First-principles data

- an O vacancy near the interface of amorphous HfO2 on amorphous In3GaZn2O8, 6.6 Å into the amorphous In3GaZn2O8 from interface 2, at a site bonded to 1 Ga + 1 In + 1 Zn, Fermi level at the VBM of amorphous In3GaZn2O8, against O2 molecules: HISS (remark: one site in one model; not checked against measurements) E^f (q = 0) 3.72 eV